First-principles data

TiTa₃C₄ (Cmmm) by DFT (r2SCAN) → calculated electronic band gap 0.0 eV